Simulation summary

When Ag$_{2}$Mg$_{3}$Se$_{4}$ [P$\bar{4}$3m, #215] is calculated with PBEsol (remark: doubtful), the static dielectric constant κ is 12. When CuLaOS [P4/nmm, #129] ((001)-plane biaxial strain: +1%) is calculated with PBEsol, the static dielectric constant κ is 22.